Computed values

PET-OMAD-S (machine-learned potential) predicts that HfSi (hafnium monosilicide) [Cmcm, no. 63] (remark: without LO-TO splitting) has an ω_max(Γ) of 399 1/cm.